DFT results

* tin fluoride (SnF₄) [C2/c]: MGGAC calculated direct gap Eg,dir 4.620 eV
* CsSbN₂ [Fd3̄m], P = 2 GPa: HSE06 hybrid DFT calculated direct gap Eg,dir 1.686 eV
* SeS [P1], at 3 GPa: r²SCAN+D3(BJ) calculated direct gap Eg,dir 1.419 eV
* MgPb₃Se₃Te [Pmm2]: B1WC calculated direct gap Eg,dir 0.727 eV, median optical transition energy 3.262 eV